First-principles data

| crystal | case | theory | remark | result |
|---|---|---|---|---|
| brookite TiO2 with 1 Al for Ti and 1 V for Ti in 16 formula units | lowest arrangement found, stress-free, space group P1 | r²SCAN+rVV10 | not checked against measurements; the brookite cell's phonons weren't tested | lattice constant along the shortest axis 5.104 Å; second-longest lattice constant 5.425 Å; length of the longest unit-cell vector 9.127 Å; volume per formula unit 31.59 Å³; max. displacement from ideal site 0.20 Å |
| additional thallium atom in the amorphous SiO<sub>2</sub> matrix | charge state +1, averaged over cells | HSE06 on r²SCAN geometries | the same calculation in r2SCAN missed its lab check; a learned potential made the glass | barrier to diffuse 10 Å from its lowest-energy site 0.93 eV |
| Zn(acac) adsorbed on Pt(111) | acac: acetylacetonate | RPBE//rev-vdW-DF2 | the same calculation in rev-vdW-DF2 missed its lab check | formation energy taking Zn(s), CH<sub>4</sub>(g), H<sub>2</sub>O(g) and H<sub>2</sub>(g) as the reference states 5.43 eV |
| clean Ru(0001) | reaction Ru(EtCp)2 → C14H17Ru* + H* (by C-H scission; Ru(EtCp)2 = bis(ethylcyclopentadienyl)ruthenium) at a full inhibitor layer of pivalic acid (bound by tBuCOOH → C5H9O2* + ½ H2; 3.8 per nm²), lateral cell area: 1.57 nm² | r²SCAN+rVV10 | not checked against measurements; an unconfirmed saddle; the inhibitors move aside, over an unknown barrier | TS energy relative to separated reactants 0.43 eV; ΔE‡ (from the adsorbed state) 1.10 eV; ΔE‡ shift of the TS level by the inhibitor (inhibited − uninhibited, best site on each) 2.72 eV |